A surface W atom (bonded to 10 W, and to S of the adsorbate; level with the adsorbate-free surface's top heavy atom; one of 2 alike) beside intact adsorbed BuSH on bare W(110) surface (surface coverage 0.88 nm⁻²) was studied in r2SCAN+rVV10 (remark: at best metastable, as a reacted form is lower), where its smallest bond length d(W–W) equals 2.70 Å, its W-W bond length (max) equals 3.20 Å and its d(W–S_ads) equals 2.42 Å.